Simulation summary

LDA run on rock-salt PbSe, -1% biaxial strain in the (111) plane finished: ΔE vs. the undeformed cell = 1.438 meV/atom, mean biaxial stress (tension positive) = -0.795 GPa
GFN1-xTB (tight binding) run on hexagonal diamond Si (P6_3/mmc), +2.4% uniaxial strain along [0001], other dimensions held finished: hole conductivity effective mass (directional harmonic mean) = 0.381 m₀, ΔE vs. the undeformed cell = 6.404 meV/atom, uniaxial tensile stress (negative in compression) = 3.765 GPa [observed: unstrained Si (phase not stated): hole mass 0.16 m_e (smallest effective mass)]
PBE run on ordered Hf0.4Zr0.6N (C2/m), +4.5% shear strain between [001] and [010] finished: density of states N(E) averaged over approximately EF ± 0.2 eV = 0.317 states/eV per atom
PBE run on Al2Ga3Cr (R-3c) finished: formation enthalpy = -0.02 eV atom⁻¹
PBEsol run on spinel FeRh4CuS8 finished: net magnetic moment μ = 0.27 μB/atom
LDA run on In5Pb3 (C222) finished: density of states N(E) averaged over approximately EF ± 0.2 eV = 0.502 states/eV per atom
PBE run on MnCrTe2 (P4/mmm) finished: density of states N(E) averaged over approximately EF ± 0.2 eV = 0.492 states/eV per atom, Fermi-surface average of vF = 5.767 10⁵ m/s, spin polarisation near the Fermi level = 28.08 %, maximum spin magnetic moment on a single atom = 4.255 Bohr magnetons
PBEsol run on LuLaO3 (C2/m), +1% uniaxial strain along [100] finished: ΔE vs. the undeformed cell = 0.414 meV/atom, uniaxial tensile stress (negative in compression) = 1.052 GPa